Calculated properties

1. low-density amorphous InGaZnO4 (4.75 g/cm³), In atom (bonded to 6 O; 2.48 Å from the defect) at interstitial H (charge +1; as a hydroxyl; nearest metals Zn at 2.4 Å, In at 2.5 Å, Zn at 2.6 Å, Ga at 3.3 Å and Ga at 3.7 Å): r²SCAN (remark: such values missed their lab check, which had only other elements; a learned potential made the glass) quadrupole coupling C_Q of ¹¹⁵In 260 MHz, field-gradient asymmetry η 0.19
2. a-InGaZnO (In:Ga:Zn = 5:1:6), In atom (bonded to 4 O; 3.82 Å from the defect) at an O vacancy (charge 0; the missing O was bonded to 2 In and 1 Ga; nearest metals Ga at 1.5 Å, In at 1.8 Å, Zn at 3.2 Å, In at 3.3 Å and Zn at 3.4 Å): LAK on r2SCAN geometries (remark: such values missed their lab check, which had only other elements; a learned potential made the glass; includes a lasting rearrangement of the glass) quadrupole coupling C_Q of ¹¹⁵In -212 MHz
3. amorphous In2O3, In atom (bonded to 6 O; 2.55 Å from the defect) at interstitial H (charge -1; as a hydroxyl; nearest metals In at 2.3 Å, In at 2.6 Å, In at 2.7 Å, In at 2.8 Å and In at 3.0 Å): HSE06 on r2SCAN geometries (remark: such values missed their lab check, which had only other elements; a learned potential made the glass; it may ionize in a larger cell; metals trap two of the electrons, and in HSE06 such forms are almost never as stable as charge +1; includes a lasting rearrangement of the glass) quadrupole coupling C_Q of ¹¹⁵In 74 MHz
4. amorphous In-Ga-Zn oxide (In:Ga:Zn = 10:1:1), In atom (bonded to 6 O; to 5 O without the defect; 3.64 Å from the defect) at an O vacancy holding two H (charge 0; as two H on metals; the missing O was bonded to 3 In and 1 Zn; nearest metals In at 2.1 Å, In at 2.2 Å, Zn at 2.3 Å, In at 3.1 Å and In at 3.2 Å): HSE06 on r2SCAN geometries (remark: such values missed their lab check, which had only other elements; a learned potential made the glass) quadrupole coupling C_Q of ¹¹⁵In 263 MHz
5. amorphous In-Ga oxide (In:Ga = 3:1), In atom (bonded to 5 O; to 6 O without the defect; 3.42 Å from the defect) at an O vacancy (charge +2; the missing O was bonded to 4 In; nearest metals In at 2.0 Å, In at 2.2 Å, In at 2.3 Å, In at 3.0 Å and Ga at 3.2 Å): HSE06 on r2SCAN geometries (remark: such values missed their lab check, which had only other elements; a learned potential made the glass) quadrupole coupling C_Q of ¹¹⁵In 171 MHz